Simulation summary

When Nb substituting for Pt in Sn<sub>3</sub>PtS<sub>7</sub>Te (R3m) (1 of 4 replaced) is calculated with SOGGA (remark: doubtful: it includes the strain energy of another functional's geometry), the energy of substitution is -1.2 eV.
We ran r²SCAN on P substituting for N (site 2 of 2) in Zr<sub>4</sub>InN<sub>3</sub> (P6<sub>3</sub>/mmc) (1 of 18 replaced) and found that its unit cell dimension a is 3.286 Å, its lattice parameter c is 25.66 Å, its average nearest-neighbor distance at the 6-coordinate dopant site is 2.436 Å and its per-atom volume change ΔV/V<sub>0</sub> is 1.890 %.
When the (010) surface of La3Ag3In (P-1) (11.2 Å film) is calculated with vdW-DF3-opt1, the work function is 3.1 eV.
When Ga2AlBAs4 (Cm) is calculated with GGA-PBEsol, the formation energy per atom is -0.2 eV per atom.